Simulation summary

Au4Ta(110) (space group #139), 4.1 Å film by r2SCAN meta-GGA => specific surface energy 1.42 J/m^2
orthorhombic Pt3Si(100), 8.3 Å film by GGA-PBEsol => specific surface energy 1.97 J/m^2
Ni2BaSi(10-10) (space group #166), 11.6 Å film by GGA-PBEsol => specific surface energy 1.39 J/m^2
Mn3NaO6(010) (space group #12), 16.9 Å film by SOGGA (remark: doubtful: it includes the strain energy of another functional's geometry) => specific surface energy 1.27 J/m^2
W2SrBaO8(100) (space group #119), 11.8 Å film by SevenNet-l3i5 (machine-learned potential) => specific surface energy 0.26 J/m^2
AlCoRuHf(110) (space group #216), 8.6 Å film by HSE06 hybrid DFT (remark: doubtful: it includes the strain energy of another functional's geometry) => specific surface energy 2.71 J/m^2
Al2CrNb3C2(11-20) (space group #156), 7.6 Å film by HSE06 hybrid DFT (remark: doubtful: it includes the strain energy of another functional's geometry) => specific surface energy 2.38 J/m^2
LaCa4Sr2(11-20) (space group #156), 5.8 Å film by MACE-MPA-0 (machine-learned potential) => specific surface energy 0.41 J/m^2